DFT results

According to DFT-r2SCAN, Ga3Cu4NiCa2 [P-4m2] has a n(Ga 4p) per atom summed over filled states of 2.8 and a centroid of the occupied Ga 4p PDOS (E_F = 0) of -2.63 eV.
According to r2SCAN+rVV10 shifted to the HSE06 gap, Ca3NaSb2H [Immm] has a zero-frequency electronic refractive index of 2.76, an electronic dielectric constant of 7.64, a real part of the complex refractive index at 589 nm of 3.28, a birefringence in the long-wavelength limit of 0.141, a 589 nm birefringence of 0.274 and a direct-transition absorption onset at α = 1 × 10⁴ cm⁻¹ of 1.91 eV.
According to r2SCAN+U, K3FeV2O8 [P-3m1] has an average Bader volume of K of 18.3 Å³, an average Bader volume of Fe of 7.6 Å³, an average Bader volume of V of 7.4 Å³ and an average Bader volume of O of 15.9 Å³.
At the DFT-r2SCAN level, Ru12Sr2P7 [P-6] shows a Sr 4d PDOS at E_F (states/eV/Sr atom) of 0.30, a Ru 4d PDOS at E_F (states/eV/Ru atom) of 0.69 and a P 3p PDOS at E_F (states/eV/P atom) of 0.12.
At the DFT-r2SCAN level, ZnScY2 [Imm2] shows a Fermi-level density of states of 0.95 per eV per atom.
At the DFT-r2SCAN level, Ni2Pd3Pt [C2/m] shows a site-resolved magnetic moment (Pt) of 0.40 μ_B.
According to r2SCAN+rVV10, K3Bi3USe8 [R-3m] has an energy above the convex hull of 5 meV/atom, a cohesive energy of 3.58 eV/atom, a theoretical density of 5.63 g/cm3 and a formation energy per atom including spin-orbit coupling of -0.978 eV/atom.
At the DFT-r2SCAN level, KZnP [P63/mmc] shows an average Bader charge of K of 0.77 e, an average Bader charge of Zn of 0.44 e and an average Bader charge of P of -1.21 e.
At the DFT-r2SCAN level, Cu9Pd2Rh [P4/mmm] (remark: metallic, and in good metals electrons carry most of the heat) shows a ratio of bulk to shear moduli (K/G) of 3.46, a longitudinal wave speed c_L of 4.92 km/s, a v_t of 2.25 km/s, an average sound speed v_avg of 2.53 km/s, a Debye characteristic temperature of 327 K and a minimum phonon thermal conductivity of 0.98 W/m·K.
At the DFT-r2SCAN level, RuTeSe [P213] shows a principal EFG component V_zz at the Se site of 21.0 ×10²¹ V/m² and an EFG asymmetry (Se) of 0.00.
At the DFT-r2SCAN level, Ta4Nb2C5 [C2/m] shows a bare conduction-electron plasma energy E_p of 3.85 eV, a lowest principal unscreened plasma frequency of 3.42 eV, a lowest plasmon energy of 23.46 eV, a plasmonic quality factor −ε_1/ε_2 at 633 nm of 0.12, a solar absorptance of an opaque sample of 39 % and a visible light transmittance of a 10 nm film of 19 %.
At the r2SCAN+rVV10 shifted to the HSE06 gap level, C8H20N6S2 [Cc] shows a direct-transition absorption onset at α = 1 × 10⁴ cm⁻¹ of 4.78 eV, a computed blueshift of the absorption onset from the bandgap of 0.08 eV, a direct-transition absorption onset at α = 10 × 10⁴ cm⁻¹ of 5.59 eV, a 589 nm absorption coefficient due to k-conserving transitions of 0.00 per μm and a theoretical maximum power conversion efficiency of a 0.5 μm thick solar cell from direct absorption of 0.0 %.
At the r2SCAN+rVV10 level, GaLa6Sb2 [P-62m] shows a bulk modulus K of 49 GPa.
According to r2SCAN+rVV10 shifted to the HSE06 gap, RbAs2S4 [P-1] has a zero-frequency electronic refractive index of 2.66, an electronic dielectric constant of 7.06, a real part of the complex refractive index at 589 nm of 2.94, a birefringence in the long-wavelength limit of 0.568, a 589 nm birefringence of 0.786 and a direct-transition absorption onset at α = 1 × 10⁴ cm⁻¹ of 2.79 eV.
According to DFT-r2SCAN, Ag3Au [Pmmn] has an Ag–Au nearest-neighbor distance of 2.88 Å and a nearest-neighbour spacing d(Ag–Ag) of 2.89 Å.
At the DFT-r2SCAN level, TlPrSe2O6 [C2/c] shows an electron effective mass at 9° from the normal to the bc plane of 1.0 m0, an electron effective mass m_e* along the b direction of 1.1 m0 and an electron effective mass in a direction tilted 9 degrees from the c axis of 2.3 m0.
At the r2SCAN+rVV10 level, telluronevskite (Bi3TeSe2) [P-3m1] shows a Bi–Se nearest-neighbor distance of 2.87 Å, a nearest-neighbour spacing d(Bi–Bi) of 3.01 Å and a Bi–Te nearest-neighbor distance of 3.05 Å.
At the r2SCAN+U level, Ti2Cu2Gd2CeCaBa2O14 [P4mm] shows an average Bader charge of O of -1.31 e.
At the r2SCAN+rVV10 level, the 121Sb nuclear gamma resonance (NGR) spectrum of Sr5GeSb2 [Pnma] shows an isomeric shift of Sb referred to InSb of 1.39 mm/s, a Sb quadrupole coupling constant of -2.05 mm/s, a principal EFG component V_zz at the Sb site of 4.68 ×10²¹ V/m² and an EFG asymmetry (Sb) of 0.94.
At the DFT-r2SCAN level, SnGaNb6 [Pm-3] shows a Curie point T_c of 64 K, a T_MF of 69 K, a θ_CW of 69 K and an energy width of the spin-wave spectrum of 166 meV.
At the DFT-r2SCAN level, TiV5Mo2 [I4/mmm] shows an average Bader volume of Ti of 11.0 Å³, an average Bader volume of V of 12.8 Å³ and an average Bader volume of Mo of 19.7 Å³.
At the DFT-r2SCAN level, PdBaP2O7 [Pnma] shows a non-SOC r2SCAN band gap of 1.11 eV.
At the DFT-r2SCAN level, InIrTi6 [Pm-3] shows a bulk modulus K of 138 GPa.
According to DFT-r2SCAN, Ga4Pt3Ca2Si [P-4m2] has a width of the hyperbolic region of 0.00 eV and an average interband ε₂ between 800 and 2500 nm of 38.
At the DFT-r2SCAN level, AlCuHf [Imma] shows an imaginary part of the dielectric constant due to interband transitions at 3 eV of 9.6 and an imaginary part of the dielectric constant due to interband transitions at 5 eV of 8.8.
According to DFT-r2SCAN, Ga4Pt3MgCa2 [P-4m2] has a real part of the relative permittivity at 633 nm of -13 and an imaginary dielectric function ε_2(633 nm) of 13.
According to DFT-r2SCAN, ZrInCoS3 [Cmcm] has a site-averaged Co spin moment (incl. induced contributions) of 1.92 μ_B.
At the DFT-r2SCAN level, Zn6Hf2Y [P6/mmm] shows an Y 4d PDOS at E_F (states/eV/Y atom) of 0.86, a Hf 5d PDOS at E_F (states/eV/Hf atom) of 1.01 and a Zn 3d PDOS at E_F (states/eV/Zn atom) of 0.015.
According to DFT-r2SCAN, Zn2Ba2Si3 [Cmcm] has a V/N of 23.6 A^3/atom.
According to DFT-r2SCAN, Y4AsP2 [Cmcm] has a net spin moment of 0.00 μB per atom.
According to DFT-HSE06, AlInS3 [Cmc21] has a computed E_g of 3.01 eV.
According to DFT-r2SCAN, NiCo2 [Immm] has an average Bader charge of Co of 0.08 e and an average Bader charge of Ni of -0.15 e.